DFT results

formula & symmetry & theory & density of states within about 0.4 eV of the Fermi energy [states/eV per atom] \\
\hline
Ga₃Zn₇ & P-1, triclinic & mBEEF & 0.254 \\